intermetallic LiWRu2 in Fm-3m, #225 by MACE-MPA-0 (machine-learned potential) -> ΔEf -0.06 eV atom⁻¹
C14 ZrCr2 in P63/mmc by r2SCAN meta-GGA -> ΔEf 0.19 eV atom⁻¹
intermetallic Nb6PbSn in Pm-3, #200 by SCAN (remark: doubtful: it includes the strain energy of another functional's geometry) -> ΔEf -0.14 eV atom⁻¹
gallium scandium aluminum nitride GaSc4Al2N7 in I4mm, #107 by MS2 (remark: doubtful: it includes the strain energy of another functional's geometry) -> ΔEf -1.49 eV atom⁻¹
sodium tantalum selenide Na3TaSe4 in I-43m, #217 by DFT (PBE) -> ΔEf -0.97 eV atom⁻¹
In4SbAs2P in P-42m, #111 by DFT (PBEsol) -> ΔEf -0.14 eV atom⁻¹
niobium tin sulfide NbSnS4, ultrathin sheet by DFT (PBEsol) -> ΔEf -0.53 eV atom⁻¹
Zn2PF in P-6m2, #187 by DFT (PBEsol) -> ΔEf -0.84 eV atom⁻¹